According to r2SCAN, Pt4Pd5Si4 (space group #87) has a mean Bader basin volume (Pd) of 15.6 Å³, a mean Bader basin volume (Pt) of 17.9 Å³ and a mean Bader basin volume (Si) of 9.6 Å³.
At the r2SCAN level, Pu3ZnK4O12 (space group #229) shows an electron effective mass of 4.00 m_e.
At the r²SCAN+U level, VMgF6 (space group #5) shows a hole mass (at 10° from [101]) of 5.7 m_e and a hole mass (at 7° from [10−1]) of 8.2 m_e.
At the r²SCAN+rVV10 level, KH2Br (space group Pmmn) shows an energy above hull of 38 meV/atom, a cohesive energy of 2.72 eV/atom and a density of 2.21 g/cm³.
At the r2SCAN level, Cu2GdGe2 (space group #139) shows a reflectance (450 nm) of 48 %, a reflectance (550 nm) of 49 %, a reflectance (633 nm) of 51 % and a reflectance (650 nm) of 51 %.
At the r2SCAN level, ZnCo2La (space group #166) shows a quadrupole coupling size (Co) of 54.9 MHz, a highest NQR line (Co) of 11.8 MHz, a field gradient Vzz (Zn) of 9.58 ×10²¹ V/m², a field gradient's asymmetry (Zn) of 0.00, a quadrupole coupling size (Zn) of 28.3 MHz and a highest NQR line (Zn) of 8.48 MHz.
At the r2SCAN level, VAlGe (space group Fdd2) shows a nearest neighbours (V–Ge) of 2.57 Å and a nearest neighbours (V–Al) of 2.58 Å.
At the r2SCAN level, Ho2SrS4 (space group #62) shows a bulk over shear modulus of 1.84, a longitudinal sound speed of 4.62 km/s, a transverse sound speed of 2.59 km/s, a mean sound speed of 2.88 km/s, a Debye temperature of 297 K and a minimum lattice thermal conductivity of 0.65 W/(m K).
At the r2SCAN level, Ni8YLa3 (space group #160) (remark: metallic, and in good metals electrons carry most of the heat) shows a bulk over shear modulus of 3.23, a longitudinal sound speed of 4.37 km/s, a transverse sound speed of 2.04 km/s, a mean sound speed of 2.30 km/s, a Debye temperature of 272 K and a minimum lattice thermal conductivity of 0.74 W/(m K).
At the r2SCAN level, Ti4Ni5Cu (space group P4/mmm) shows a mean interband ε2 from 800 to 2500 nm of 39.
According to r2SCAN, Au2Y3La2 (space group #12) has an electrons per atom (filled shells, Au 5d) of 9.5 and a band centre from the Fermi level (filled shells, Au 5d) of -5.15 eV.
According to r2SCAN, rubidium metaperiodate (space group #88) has an elastic constant (C16) of -4.1 GPa.